Relaxed structures from a DFT study of interstitial C at the threading edge (a-type) dislocation in AlN (P63mc)

They can include metastable forms and reference structures, such as a clean host or a free molecule. Learned potentials proposed many of the starting structures, and made any amorphous part.

The defect in the perfect supercell (Al336CN336, charge +1, net moment 1 μB), relaxed in r2SCAN:
673
Lattice="17.088 -18.8346 0 20.1949 18.8346 0 0 0 9.9566" pbc="T T T"
Al 16.835 -16.893 0.009
Al 4.69 -0.913 0
Al 1.6 -1.219 0.144
Al 3.407 1.917 0.15
N 17.097 -17.045 1.86
N 15.523 -14.341 1.869
N 18.649 -14.344 1.878
N 21.761 -14.339 1.891
N 10.868 -11.656 1.878
N 13.974 -11.652 1.877
N 17.086 -11.656 1.879
N 20.198 -11.656 1.886
N 23.309 -11.654 1.887
N 9.319 -8.969 1.882
N 12.424 -8.965 1.88
N 15.534 -8.966 1.88
N 18.642 -8.967 1.882
N 21.751 -8.967 1.883
N 24.859 -8.966 1.884
N 7.769 -6.281 1.886
N 10.875 -6.277 1.884
N 13.982 -6.276 1.881
N 17.089 -6.277 1.881
N 20.196 -6.277 1.881
N 23.303 -6.277 1.882
N 26.41 -6.277 1.882
N 29.516 -6.278 1.882
N 6.218 -3.593 1.893
N 9.325 -3.588 1.888
N 12.431 -3.587 1.884
N 15.537 -3.587 1.882
N 18.643 -3.587 1.881
N 21.749 -3.587 1.881
N 24.855 -3.587 1.881
N 27.962 -3.587 1.88
N 31.068 -3.588 1.881
N 4.667 -0.899 1.901
N 7.776 -0.896 1.894
N 10.881 -0.896 1.887
N 13.986 -0.896 1.884
N 17.091 -0.896 1.882
N 20.196 -0.897 1.881
N 23.301 -0.897 1.88
N 26.407 -0.897 1.879
N 29.512 -0.897 1.879
N 32.619 -0.896 1.878
N 35.729 -0.905 1.877
N 6.235 1.796 1.896
N 9.335 1.797 1.891
N 12.436 1.796 1.886
N 15.539 1.795 1.883
N 18.643 1.794 1.881
N 21.747 1.793 1.881
N 24.852 1.793 1.88
N 27.956 1.794 1.879
N 31.059 1.796 1.877
N 34.163 1.8 1.868
N 7.776 4.488 1.892
N 10.881 4.487 1.887
N 13.985 4.486 1.884
N 17.09 4.484 1.883
N 20.195 4.484 1.882
N 23.3 4.483 1.881
N 26.404 4.484 1.88
N 29.509 4.486 1.878
N 32.613 4.49 1.875
N 9.326 7.178 1.886
N 12.431 7.177 1.884
N 15.536 7.175 1.883
N 18.642 7.173 1.883
N 21.747 7.173 1.883
N 24.853 7.173 1.882
N 27.959 7.174 1.88
N 10.877 9.867 1.883
N 13.982 9.866 1.883
N 17.088 9.863 1.884
N 20.195 9.862 1.885
N 23.301 9.861 1.885
N 26.409 9.86 1.884
N 18.64 12.549 1.887
N 21.749 12.548 1.891
N 24.859 12.545 1.889
N 15.534 12.555 1.884
N 17.087 15.244 1.886
N 20.192 15.233 1.889
N 23.311 15.229 1.895
N 1.558 -0.953 1.991
N 3.16 1.821 1.996
Al 13.966 -15.238 2.463
Al 17.086 -15.213 2.455
Al 20.207 -15.197 2.515
Al 12.419 -12.549 2.467
Al 15.526 -12.54 2.468
Al 18.641 -12.54 2.472
Al 21.758 -12.539 2.481
Al 10.872 -9.863 2.47
Al 13.977 -9.856 2.469
Al 17.087 -9.857 2.47
Al 20.197 -9.856 2.474
Al 23.307 -9.857 2.475
Al 26.412 -9.861 2.474
Al 9.324 -7.177 2.474
Al 12.429 -7.171 2.472
Al 15.536 -7.17 2.47
Al 18.643 -7.17 2.471
Al 21.75 -7.17 2.472
Al 24.857 -7.171 2.472
Al 27.962 -7.174 2.472
Al 4.676 -4.505 2.486
Al 7.778 -4.491 2.479
Al 10.881 -4.485 2.475
Al 13.986 -4.483 2.472
Al 17.091 -4.482 2.471
Al 20.196 -4.482 2.471
Al 23.302 -4.482 2.47
Al 26.407 -4.483 2.47
Al 29.512 -4.485 2.471
Al 3.151 -1.831 2.526
Al 6.234 -1.804 2.485
Al 9.334 -1.797 2.48
Al 12.436 -1.794 2.475
Al 15.54 -1.793 2.472
Al 18.644 -1.793 2.471
Al 21.748 -1.793 2.47
Al 24.853 -1.794 2.47
Al 27.957 -1.795 2.469
Al 31.06 -1.796 2.469
Al 34.162 -1.8 2.471
Al 1.573 0.887 2.487
Al 4.716 0.879 2.528
Al 7.794 0.896 2.487
Al 10.89 0.897 2.478
Al 13.99 0.897 2.474
Al 17.092 0.897 2.472
Al 20.195 0.896 2.471
Al 23.299 0.896 2.47
Al 26.402 0.896 2.469
Al 29.504 0.896 2.468
Al 32.604 0.897 2.467
Al 35.7 0.883 2.455
Al 6.229 3.596 2.486
Al 9.334 3.592 2.48
Al 12.436 3.589 2.475
Al 15.539 3.587 2.473
Al 18.642 3.586 2.472
Al 21.747 3.586 2.471
Al 24.851 3.586 2.47
Al 27.955 3.587 2.468
Al 31.057 3.591 2.466
Al 7.776 6.286 2.478
Al 10.88 6.281 2.475
Al 13.984 6.278 2.474
Al 17.089 6.276 2.473
Al 20.194 6.275 2.472
Al 23.3 6.275 2.472
Al 26.405 6.276 2.47
Al 29.51 6.279 2.469
Al 12.429 8.97 2.473
Al 15.534 8.966 2.473
Al 18.64 8.964 2.474
Al 21.747 8.963 2.474
Al 24.855 8.963 2.474
Al 27.963 8.965 2.472
Al 20.193 11.65 2.478
Al 23.304 11.648 2.479
Al 26.416 11.649 2.477
Al 13.979 11.658 2.473
Al 17.083 11.652 2.475
Al 15.528 14.346 2.473
Al 18.631 14.335 2.48
Al 21.749 14.334 2.485
Al 20.159 17.007 2.512
N 17.081 -15.215 4.336
N 35.699 0.888 4.336
N 13.973 -15.242 4.361
N 20.199 -15.221 4.396
N 12.423 -12.552 4.366
N 21.753 -12.55 4.38
N 15.529 -12.543 4.365
N 18.641 -12.55 4.373
N 10.873 -9.863 4.369
N 13.979 -9.858 4.368
N 17.088 -9.861 4.369
N 20.196 -9.862 4.373
N 23.304 -9.862 4.374
N 26.41 -9.864 4.373
N 9.323 -7.175 4.373
N 12.429 -7.171 4.371
N 15.536 -7.172 4.37
N 18.643 -7.173 4.37
N 21.749 -7.173 4.371
N 24.856 -7.173 4.371
N 27.962 -7.174 4.371
N 4.668 -4.493 4.384
N 7.773 -4.487 4.378
N 10.878 -4.484 4.374
N 13.984 -4.483 4.372
N 17.09 -4.483 4.37
N 20.196 -4.484 4.37
N 23.302 -4.484 4.37
N 26.408 -4.484 4.37
N 29.514 -4.485 4.37
N 3.131 -1.81 4.404
N 6.223 -1.797 4.386
N 9.328 -1.794 4.379
N 12.433 -1.794 4.374
N 15.538 -1.793 4.372
N 18.643 -1.794 4.37
N 21.748 -1.794 4.37
N 24.853 -1.794 4.369
N 27.959 -1.794 4.369
N 31.064 -1.795 4.369
N 34.17 -1.795 4.373
N 1.545 0.902 4.407
N 4.687 0.886 4.406
N 7.78 0.897 4.385
N 10.883 0.897 4.377
N 13.986 0.897 4.373
N 17.09 0.897 4.371
N 20.195 0.896 4.37
N 23.3 0.896 4.369
N 26.404 0.896 4.368
N 29.507 0.896 4.367
N 32.608 0.896 4.364
N 6.216 3.59 4.386
N 9.325 3.589 4.379
N 12.431 3.588 4.375
N 15.537 3.588 4.372
N 18.642 3.587 4.371
N 21.747 3.587 4.37
N 24.852 3.587 4.369
N 27.957 3.587 4.368
N 31.062 3.589 4.365
N 7.77 6.281 4.378
N 10.877 6.28 4.375
N 13.982 6.279 4.373
N 17.088 6.278 4.372
N 20.194 6.277 4.372
N 23.3 6.277 4.371
N 26.407 6.277 4.37
N 29.513 6.279 4.368
N 12.428 8.97 4.373
N 15.534 8.968 4.373
N 18.641 8.967 4.373
N 21.748 8.967 4.374
N 24.855 8.967 4.373
N 27.963 8.967 4.371
N 13.98 11.659 4.372
N 17.086 11.657 4.374
N 20.194 11.657 4.377
N 23.303 11.656 4.378
N 26.413 11.655 4.376
N 15.532 14.349 4.373
N 18.638 14.345 4.38
N 21.748 14.348 4.384
N 20.175 17.026 4.394
Al 17.026 -17.004 4.874
Al 15.516 -14.33 4.948
Al 1.553 -0.939 4.931
Al 3.143 1.816 4.931
Al 34.15 1.8 4.947
Al 18.635 -14.334 4.969
Al 21.762 -14.334 4.983
Al 10.867 -11.655 4.957
Al 13.971 -11.647 4.955
Al 17.084 -11.648 4.958
Al 20.197 -11.65 4.964
Al 23.31 -11.65 4.966
Al 9.32 -8.969 4.961
Al 12.424 -8.963 4.959
Al 15.533 -8.962 4.959
Al 18.642 -8.962 4.96
Al 21.751 -8.963 4.962
Al 24.859 -8.964 4.962
Al 7.772 -6.283 4.965
Al 10.876 -6.277 4.962
Al 13.983 -6.275 4.96
Al 17.09 -6.274 4.96
Al 20.196 -6.274 4.96
Al 23.303 -6.275 4.96
Al 26.409 -6.276 4.96
Al 29.514 -6.279 4.961
Al 6.224 -3.596 4.972
Al 9.328 -3.59 4.966
Al 12.433 -3.587 4.963
Al 15.538 -3.586 4.961
Al 18.644 -3.586 4.96
Al 21.749 -3.586 4.959
Al 24.854 -3.587 4.959
Al 27.959 -3.588 4.959
Al 31.064 -3.59 4.96
Al 4.681 -0.908 4.996
Al 7.781 -0.9 4.973
Al 10.884 -0.897 4.966
Al 13.988 -0.896 4.963
Al 17.091 -0.896 4.961
Al 20.196 -0.896 4.96
Al 23.3 -0.897 4.959
Al 26.404 -0.897 4.958
Al 29.508 -0.898 4.957
Al 32.611 -0.898 4.958
Al 35.713 -0.898 4.968
Al 6.241 1.8 4.984
Al 9.338 1.797 4.969
Al 12.438 1.795 4.964
Al 15.54 1.794 4.962
Al 18.643 1.794 4.96
Al 21.747 1.793 4.959
Al 24.85 1.793 4.958
Al 27.953 1.794 4.957
Al 31.052 1.796 4.955
Al 7.778 4.491 4.97
Al 10.883 4.488 4.966
Al 13.986 4.485 4.963
Al 17.09 4.484 4.961
Al 20.194 4.483 4.961
Al 23.299 4.482 4.96
Al 26.403 4.484 4.958
Al 29.506 4.486 4.957
Al 32.609 4.492 4.953
Al 9.327 7.18 4.965
Al 12.432 7.177 4.963
Al 15.536 7.174 4.962
Al 18.641 7.172 4.962
Al 21.747 7.171 4.962
Al 24.853 7.171 4.961
Al 27.958 7.174 4.959
Al 10.876 9.868 4.962
Al 13.981 9.865 4.962
Al 17.087 9.861 4.963
Al 20.194 9.859 4.964
Al 23.301 9.858 4.964
Al 26.409 9.859 4.963
Al 18.637 12.546 4.966
Al 21.748 12.545 4.969
Al 24.86 12.543 4.968
Al 15.532 12.553 4.962
Al 17.081 15.242 4.964
Al 20.188 15.228 4.981
Al 23.31 15.222 4.982
N 16.99 -16.983 6.733
N 15.512 -14.328 6.847
N 1.555 -0.905 6.835
N 3.113 1.797 6.837
N 34.146 1.802 6.847
N 18.636 -14.354 6.873
N 21.75 -14.35 6.882
N 10.867 -11.655 6.856
N 17.087 -11.655 6.859
N 20.195 -11.659 6.864
N 23.306 -11.657 6.865
N 13.97 -11.647 6.854
N 9.318 -8.968 6.86
N 12.423 -8.963 6.858
N 15.534 -8.965 6.858
N 18.642 -8.967 6.86
N 21.75 -8.968 6.862
N 24.858 -8.967 6.862
N 7.768 -6.28 6.864
N 10.874 -6.276 6.861
N 13.982 -6.276 6.86
N 17.089 -6.276 6.859
N 20.196 -6.277 6.86
N 23.303 -6.278 6.86
N 26.41 -6.277 6.86
N 29.516 -6.278 6.86
N 6.218 -3.59 6.872
N 9.324 -3.587 6.866
N 12.431 -3.586 6.862
N 15.537 -3.587 6.86
N 18.643 -3.587 6.859
N 21.749 -3.587 6.859
N 24.855 -3.588 6.859
N 27.961 -3.588 6.859
N 31.068 -3.588 6.859
N 4.665 -0.899 6.893
N 7.773 -0.898 6.872
N 10.88 -0.896 6.865
N 13.985 -0.896 6.862
N 17.09 -0.896 6.86
N 20.196 -0.897 6.859
N 23.301 -0.897 6.858
N 26.406 -0.897 6.858
N 29.512 -0.897 6.857
N 32.618 -0.897 6.858
N 35.731 -0.889 6.872
N 6.225 1.798 6.878
N 9.331 1.796 6.867
N 12.435 1.796 6.863
N 15.539 1.795 6.861
N 18.643 1.794 6.86
N 21.747 1.793 6.859
N 24.851 1.794 6.858
N 27.954 1.795 6.856
N 31.053 1.797 6.853
N 7.773 4.487 6.87
N 10.88 4.487 6.865
N 13.985 4.486 6.862
N 17.09 4.484 6.861
N 20.195 4.484 6.86
N 23.299 4.484 6.859
N 26.403 4.484 6.858
N 29.507 4.487 6.856
N 32.607 4.493 6.852
N 9.325 7.177 6.864
N 12.431 7.176 6.863
N 15.536 7.175 6.862
N 18.642 7.174 6.861
N 21.747 7.173 6.861
N 24.853 7.173 6.86
N 27.958 7.175 6.858
N 10.876 9.867 6.862
N 13.982 9.866 6.862
N 17.088 9.864 6.862
N 20.194 9.863 6.864
N 23.301 9.862 6.864
N 26.408 9.861 6.862
N 24.858 12.548 6.866
N 15.535 12.556 6.862
N 18.641 12.553 6.865
N 21.748 12.551 6.869
N 17.087 15.248 6.863
N 20.196 15.246 6.88
N 23.305 15.236 6.876
Al 1.478 0.938 7.071
Al 13.96 -15.235 7.435
Al 17.058 -15.222 7.422
Al 12.417 -12.547 7.443
Al 15.521 -12.533 7.44
Al 10.871 -9.862 7.448
Al 13.976 -9.853 7.446
Al 17.088 -9.856 7.448
Al 12.428 -7.17 7.449
Al 15.536 -7.17 7.449
Al 18.643 -7.17 7.449
Al 21.75 -7.171 7.45
Al 24.857 -7.172 7.45
Al 27.962 -7.174 7.45
Al 17.091 -4.482 7.449
Al 20.196 -4.482 7.449
Al 23.302 -4.483 7.449
Al 26.407 -4.484 7.449
Al 29.512 -4.486 7.449
Al 18.644 -1.793 7.449
Al 21.748 -1.793 7.448
Al 24.852 -1.794 7.448
Al 27.956 -1.795 7.447
Al 31.06 -1.796 7.447
Al 17.092 0.897 7.45
Al 20.195 0.896 7.449
Al 23.299 0.896 7.448
Al 26.401 0.896 7.447
Al 29.501 0.896 7.445
Al 32.596 0.897 7.439
Al 35.693 0.912 7.422
Al 18.642 3.586 7.45
Al 21.747 3.586 7.449
Al 24.85 3.586 7.448
Al 27.953 3.587 7.446
Al 31.054 3.591 7.443
Al 23.3 6.275 7.45
Al 26.405 6.276 7.448
Al 29.509 6.28 7.446
Al 27.962 8.966 7.45
Al 20.195 -15.249 7.459
Al 18.639 -12.546 7.452
Al 21.753 -12.544 7.454
Al 20.196 -9.858 7.451
Al 23.305 -9.858 7.452
Al 26.412 -9.862 7.452
Al 9.324 -7.176 7.452
Al 4.673 -4.5 7.457
Al 7.777 -4.49 7.457
Al 10.88 -4.484 7.453
Al 13.985 -4.482 7.45
Al 3.112 -1.807 7.454
Al 6.229 -1.801 7.468
Al 9.333 -1.796 7.457
Al 12.436 -1.794 7.453
Al 15.539 -1.793 7.45
Al 34.166 -1.796 7.451
Al 4.673 0.9 7.454
Al 7.788 0.896 7.457
Al 10.888 0.897 7.455
Al 13.989 0.897 7.452
Al 6.227 3.595 7.463
Al 9.332 3.591 7.456
Al 12.435 3.589 7.453
Al 15.538 3.587 7.451
Al 7.774 6.285 7.455
Al 10.88 6.281 7.453
Al 13.984 6.278 7.452
Al 17.089 6.276 7.451
Al 20.194 6.275 7.45
Al 12.429 8.97 7.451
Al 15.534 8.967 7.451
Al 18.64 8.964 7.452
Al 21.747 8.963 7.452
Al 24.855 8.963 7.451
Al 23.304 11.65 7.455
Al 13.979 11.658 7.451
Al 17.084 11.654 7.452
Al 20.193 11.651 7.455
Al 26.414 11.651 7.453
Al 15.529 14.348 7.451
Al 18.633 14.342 7.453
Al 21.749 14.337 7.462
Al 20.197 17.042 7.458
N 18.206 -17.693 8.929
N 13.962 -15.235 9.339
N 17.04 -15.176 9.338
N 12.42 -12.548 9.344
N 15.519 -12.52 9.34
N 10.873 -9.862 9.347
N 13.976 -9.851 9.346
N 17.089 -9.858 9.348
N 12.429 -7.17 9.349
N 15.536 -7.171 9.348
N 18.643 -7.171 9.349
N 21.749 -7.172 9.349
N 24.856 -7.172 9.35
N 27.962 -7.174 9.35
N 13.985 -4.483 9.35
N 17.09 -4.483 9.349
N 20.196 -4.483 9.348
N 23.302 -4.484 9.348
N 26.408 -4.484 9.348
N 29.513 -4.485 9.348
N 15.539 -1.793 9.35
N 18.643 -1.793 9.348
N 21.748 -1.794 9.348
N 24.853 -1.794 9.347
N 27.958 -1.795 9.347
N 31.063 -1.797 9.347
N 17.091 0.897 9.349
N 20.195 0.896 9.348
N 23.299 0.896 9.347
N 26.401 0.895 9.346
N 29.499 0.895 9.345
N 32.584 0.893 9.339
N 35.646 0.905 9.337
N 18.642 3.587 9.349
N 21.747 3.586 9.348
N 24.852 3.586 9.347
N 27.955 3.587 9.346
N 31.057 3.589 9.344
N 20.194 6.277 9.35
N 23.3 6.276 9.349
N 26.406 6.277 9.348
N 29.512 6.279 9.346
N 27.964 8.965 9.349
N 20.22 -15.238 9.372
N 18.643 -12.552 9.351
N 21.755 -12.536 9.353
N 20.196 -9.86 9.351
N 23.305 -9.858 9.351
N 26.411 -9.863 9.352
N 9.325 -7.176 9.351
N 4.69 -4.518 9.356
N 7.779 -4.49 9.356
N 10.881 -4.484 9.352
N 3.161 -1.876 9.36
N 6.234 -1.803 9.367
N 9.334 -1.798 9.356
N 12.435 -1.794 9.352
N 34.174 -1.796 9.351
N 4.755 0.893 9.361
N 7.812 0.89 9.356
N 10.892 0.896 9.354
N 13.989 0.897 9.351
N 6.227 3.593 9.367
N 9.33 3.589 9.357
N 12.433 3.588 9.353
N 15.537 3.588 9.351
N 7.772 6.284 9.356
N 10.877 6.28 9.353
N 13.982 6.278 9.351
N 17.088 6.277 9.35
N 12.428 8.97 9.351
N 15.533 8.967 9.351
N 18.64 8.966 9.351
N 21.747 8.966 9.352
N 24.856 8.965 9.351
N 26.419 11.647 9.353
N 13.98 11.659 9.35
N 17.083 11.654 9.351
N 20.192 11.654 9.355
N 23.305 11.652 9.356
N 15.53 14.349 9.35
N 18.628 14.335 9.352
N 21.751 14.337 9.365
N 20.2 17.015 9.371
C 1.97 0.658 9.688
Al 15.484 -14.288 9.929
Al 18.641 -14.338 9.939
Al 21.78 -14.305 9.947
Al 10.865 -11.653 9.936
Al 13.964 -11.635 9.935
Al 17.085 -11.645 9.935
Al 20.197 -11.646 9.943
Al 23.314 -11.643 9.944
Al 9.32 -8.969 9.939
Al 12.423 -8.96 9.937
Al 15.533 -8.96 9.936
Al 18.643 -8.96 9.939
Al 21.751 -8.961 9.94
Al 24.86 -8.962 9.941
Al 7.774 -6.286 9.943
Al 10.877 -6.277 9.94
Al 13.983 -6.274 9.938
Al 17.09 -6.274 9.938
Al 20.197 -6.274 9.938
Al 23.303 -6.275 9.939
Al 26.409 -6.276 9.939
Al 29.514 -6.279 9.939
Al 6.232 -3.602 9.95
Al 9.332 -3.591 9.945
Al 12.435 -3.587 9.941
Al 15.539 -3.586 9.939
Al 18.644 -3.585 9.938
Al 21.749 -3.586 9.938
Al 24.854 -3.587 9.937
Al 27.959 -3.588 9.937
Al 31.062 -3.591 9.938
Al 10.888 -0.898 9.944
Al 13.989 -0.896 9.941
Al 17.092 -0.896 9.939
Al 20.196 -0.896 9.938
Al 23.3 -0.897 9.937
Al 26.404 -0.898 9.936
Al 29.506 -0.898 9.935
Al 32.609 -0.9 9.935
Al 35.72 -0.901 9.937
Al 9.355 1.797 9.948
Al 12.443 1.796 9.943
Al 15.542 1.794 9.94
Al 18.644 1.794 9.939
Al 21.747 1.793 9.938
Al 24.849 1.793 9.937
Al 27.948 1.794 9.936
Al 31.039 1.797 9.934
Al 34.098 1.807 9.929
Al 7.788 4.496 9.95
Al 10.886 4.489 9.944
Al 13.987 4.486 9.941
Al 17.09 4.484 9.94
Al 20.194 4.482 9.939
Al 23.299 4.482 9.938
Al 26.402 4.483 9.937
Al 29.503 4.487 9.935
Al 32.599 4.498 9.932
Al 9.329 7.181 9.943
Al 12.432 7.177 9.941
Al 15.536 7.173 9.94
Al 18.641 7.171 9.94
Al 21.747 7.17 9.94
Al 24.853 7.17 9.939
Al 27.958 7.173 9.938
Al 10.877 9.868 9.94
Al 13.981 9.865 9.94
Al 17.085 9.859 9.941
Al 20.193 9.856 9.942
Al 23.302 9.855 9.943
Al 26.412 9.854 9.941
Al 18.633 12.539 9.944
Al 21.748 12.534 9.949
Al 24.869 12.527 9.947
Al 15.53 12.552 9.94
Al 17.078 15.24 9.942
Al 20.173 15.198 9.946
Al 7.791 -0.903 9.95
Al 6.301 1.8 9.952
Al 23.341 15.169 9.951
